{"compound": "orthorhombic V-Al compound V2Al", "space_group": "Cmcm, no. 63", "method": "r²SCAN", "average volume per atom [Å³/atom]": 13.8}
{"compound": "In2MoWN6", "space_group": "R3", "method": "DD-r2SCANH", "computed electronic band gap [eV]": 2.12}
{"compound": "cubic zinc niobium fluoride ZnNbF6", "space_group": "Fm-3m, no. 225", "system": "under biaxial strain of -1% in the (001) plane", "method": "GGA-PBEsol", "computed electronic band gap [eV]": 0.00}
{"compound": "Ga2Al3AsSb4", "space_group": "Cm", "method": "r²SCAN", "directionally averaged hole effective mass (harmonic mean) [mₑ]": 0.152}
{"compound": "rhombohedral iridium cobalt silicide IrCoSi4", "space_group": "R-3m, no. 166", "method": "GGA-PBEsol", "heat of formation [eV/atom]": -0.56}
{"compound": "trigonal GeSi3", "space_group": "P3m1, no. 156", "method": "PET-OMat-S (machine-learned potential)", "average volume per atom [Å³/atom]": 21.1}
{"compound": "trigonal CdZn7S5Se3", "space_group": "P3m1, no. 156", "method": "r²SCAN", "computed electronic band gap [eV]": 1.80}
{"compound": "Ti7FeN2", "space_group": "Fm-3m", "method": "r²SCAN", "remark": "not the ground state", "incompressibility [GPa]": 170}